Simulation summary

Formula, Space group, Case, Method, Remark, Result
wurtzite-type AlN with magnesium substituted on 8.33% and tantalum on 4.17% of the cation sites, -, "zero external stress, random alloy modelled by one Al42Mg4Ta2N48 SQS", r²SCAN+rVV10, -, mean Born effective charge of Al (perpendicular to c) 2.56 e; mean Born effective charge of Al (along c) 2.71 e; mean Born effective charge of Mg (perpendicular to c) 1.85 e; mean Born effective charge of Mg (along c) 1.97 e; mean Born effective charge of Ta (perpendicular to c) 3.58 e; mean Born effective charge of Ta (along c) 4.19 e
hafnium nitride, No. 225, "chlorine atoms randomly occupying nitrogen lattice sites, 6% of N sites, equivalent to 2.9 per 100 total lattice sites, no thermal vibrations, isotropic average", LDA + Kubo-Greenwood on PBEsol geometries, not checked against measurements, residual resistivity 15.2 μΩ cm; residual resistivity per defect concentration 5.3 μΩ cm per % of sites
"Ge(OH)2F–OGe(OH)3 + H3O⁺(aq) (Ge–O acid hydrolysis, GeO2 cluster model)", -, "associative attack at 1 molar etchant, with 3 more water molecules included explicitly", r²SCAN-D4/SMD//B3LYP-D4, "this method missed its lab check; probably too high, as the hydronium must stay beside the bond", "Gibbs energy barrier at 25 °C (largest rise from the reactants or any minimum reached first) 42.4 kJ/mol; log10 of the Eyring rate per bond in s⁻¹ (25 °C, 1 mol/L of etchant) 5.4"
H interstitial in 1:1:2 (In:Ga:Zn) amorphous In-Ga-Zn oxide, -, avg. over O positions bonded to 4 Zn, r²SCAN, a learned potential made the glass; not checked against measurements, energy relative to the average O site (charge +1) -0.19 eV
gaseous AsOI, -, name: iodooxoarsenic, ωB97M-V//ωB97X-D3(BJ), -, O 2p share of the orbital emptied by vertical ionization 46 %; I 5p share of the orbital emptied by vertical ionization 36 %; As 4p share of the orbital emptied by vertical ionization 9 %; As 4s share of the orbital emptied by vertical ionization 6 %; root-mean-square radius of the orbital emptied by vertical ionization 2.0 Å
a-Si3N4 with 4.3 NH2/nm² and 4.3 NH/nm², -, "reaction [C6H5S]* + MoCl5 → Cl* + [C6H5S]MoCl4 at a full inhibitor layer of benzenethiol (bound by PhSH + NH2* → C6H5S* + NH3; 3.4 per nm²), 1.16 nm² periodic slab model", optB88-vdW//r²SCAN+rVV10, "not checked against measurements; from a constrained structure, not a true saddle; its edge-sharing tetrahedra may be unusually reactive; one patch of a glass that a learned potential made; the slab has a lower form", transition-state energy (relative to the separated reactants) 0.50 eV; activation barrier (from the adsorbed state) 1.25 eV
Si-C cleavage by F⁻(aq) in SiF3-CH2SiH3 (cluster model for SiC or SiCO), -, "associative attack at 1 molar etchant, with 3 more water molecules included explicitly", DLPNO-CCSD(T)/CBS//B3LYP-D4 plus ωB97M-V/SMD solvation, this method missed its lab check, "Gibbs energy barrier at 25 °C (largest rise from the reactants or any minimum reached first) 131.0 kJ/mol; log10 of the Eyring rate per bond in s⁻¹ (25 °C, 1 mol/L of etchant) -10.2"
breakdown of Co(CH2CCH2)(CO)2 already adsorbed on cobalt (0001) into Co(CO)2* and CH2CCH2*, -, -, RPBE//rev-vdW-DF2, -, activation barrier from the adsorbed reactant 0.31 eV
the coincidence interface of Ru(0001) with N-terminated TiN(111), -, "matched at 16:13 surface cells, rotated by 13.9°, TiN strained by 0.3% and 0.3%", r²SCAN, this method missed its lab check; an idealized interface, work of adhesion 2.63 J/m²
HMe-amd adsorbed on Al/Ni-terminated NiAl(110), -, "HMe-amd: N,N'-dimethylacetamidine", detailed balance with unit sticking on r²SCAN+rVV10//rev-vdW-DF2, the same calculation in rev-vdW-DF2 missed its lab check on binding energies, log10 of the desorption rate constant in s⁻¹ (200 °C) 3.9; log10 of the desorption rate constant in s⁻¹ (300 °C) 6.7; log10 of the desorption rate constant in s⁻¹ (400 °C) 8.7
substitutional Ag at the Nb site 0.7 Å below the Si-terminated NbSi2(10-12) surface, -, -, rev-vdW-DF2, a host atom moved far off its site, height of Ag above the clean surface's top atoms -0.70 Å; displacement of Ag from the lattice site 0.09 Å; distance from Ag to the nearest Si 2.59 Å; Bader charge of Ag -0.24 e; largest displacement of a host atom 1.41 Å
interstitial Cl in amorphous In-Ga oxide (In:Ga = 3:1), -, "at a site where it rests at charge -1 as a chloride ion, with Cl bonded to In at 2.59 Å, In at 2.61 Å, In at 2.69 Å, In at 2.95 Å, Fermi level at the conduction band minimum, against ½Cl2", HISS, a learned potential made the glass; not checked against measurements; one site in one model; includes a lasting rearrangement of the glass, formation energy (charge -1) -1.37 eV